Calculated properties

PBE gives hexagonal Ba₂CuTe₃ (space group P6̄, No. 174) (at 8 GPa) a calculated band-gap energy of 0.00 eV.